Calculated properties

SevenNet-0 (machine-learned potential) predicts that a (100)-oriented surface of CaZn2Si2 in Imm2, No. 44 (slab thickness = 4.1 Å) has an E_surf of 0.61 J/m2.